r2SCAN run on Li5Zn2Ge2 (space group #164) finished: G = 44 GPa, Young's modulus = 102 GPa
r2SCAN run on C15 ZrCo2 (space group #227) finished: G = 76 GPa, Young's modulus = 199 GPa
r2SCAN+rVV10 run on mitrofanovite Pt3Te4 finished: G = 35 GPa, Young's modulus = 89 GPa
r2SCAN run on TiV4W (space group #216) finished: G = 34 GPa, Young's modulus = 98 GPa
r2SCAN run on CeNi4In (space group #216) finished: G = 56 GPa, Young's modulus = 150 GPa
r2SCAN run on BaAgTl3 (space group #107) finished: G = 14 GPa, Young's modulus = 37 GPa
r2SCAN+rVV10 run on BaSrGdNbO6 (space group #4) finished: G = 69 GPa, Young's modulus = 179 GPa
r2SCAN+rVV10 run on alpha-lanthanum metaborate finished: G = 57.8 GPa, Young's modulus = 152 GPa